Computed values

At the collision-limit rate theory on ωB97M-V//ωB97X-D3(BJ) level, the vapor-phase conversion of MoBr₄ and BH₃ into MoHBr₃ and BH₂Br by exchange of ligands (remark: not checked against measurements; no saddle was found, and the real rate may be far lower) shows a log10 of an upper bound on the rate constant in cm³ molecule⁻¹ s⁻¹ (100 °C, high-pressure limit) of -10.8, a log10 of an upper bound on the rate constant in cm³ molecule⁻¹ s⁻¹ (200 °C, high-pressure limit) of -10.1, a log10 of an upper bound on the rate constant in cm³ molecule⁻¹ s⁻¹ (300 °C, high-pressure limit) of -9.7 and a log10 of an upper bound on the rate constant in cm³ molecule⁻¹ s⁻¹ (400 °C, high-pressure limit) of -9.4. According to ωB97M-V/SMD//B3LYP-D4 with no outer waters, [AsO(OH)₂]- (solvent: water) (trigonal pyramidal, singlet) has a Wiberg bond order from As to oxo of 1.14 and a Wiberg bond order from As to hydroxide of 0.68. At the DD-PBE0 on HSE06 geometries level, substitutional Zn in c-silicon (charge -1, spin 1/2, about Cs symmetry) shows a net spin on all the Si atoms of 0.89 electrons and a net spin on all the Zn atoms of 0.11 electrons. At the B3LYP-D4/C-PCM level, intermediate 2 of the aqueous Si(NHSiH₃)(OH)₂-NHSiH₃ + OH⁻ reaction (silicon nitride cluster model, Si–N cleavage) (3 further explicit waters, etchant at 1 mol/L, associative path; at this point: adduct) shows a Si-N distance (bond to the leaving group) of 2.190 Å.